First-principles data

zinc-blende BN, C–vacancy complex (CN–VN), charge -1, spin 1/2, about Cs symmetry, nucleus: B with 4 N at 1.55 to 1.56 Å, 2.52 Å from the atom with the most spin, mean of 2 alike; DD-PBE0 on HSE06 geometries; isotropic ¹¹B hyperfine coupling constant: 10.9 MHz; b(¹¹B) (A∥ = a + 2b): 1.24 MHz; CQ(¹¹B): -0.10 MHz; spin-up minus spin-down electron count in the atom's Voronoi cell: 0.011 electrons